Calculated properties

Crystal & Space group & System & Method & Remark & Substitutional energy [eV] \\
\hline
TiTaC (titanium tantalum carbide) & R3m, No. 160 & Sn substituting for Ta (Sn_Ta) (site 1 of 2), site fraction 1/8 & r²SCAN+rVV10 & - & 2.67 \\
Sc₂In₃GaN₆ (scandium indium gallium nitride) & P3m1, No. 156 & Ge substituting for In (Ge_In) (site 1 of 3), site fraction 1/9 & HSE06 & doubtful: it includes the strain energy of another functional's geometry & 1.53 \\
2H-niobium diselenide & - & As substituting for Se (As_Se), site fraction 1/16 & PET-OMat-S (machine-learned potential) & doubtful: it includes the strain energy of another functional's geometry & 1.62 \\
tungsten & Im3̄m, No. 229 & substitutional Li (Li_W), site fraction 1/32 & optB88-vdW & doubtful: it includes the strain energy of another functional's geometry & 1.34 \\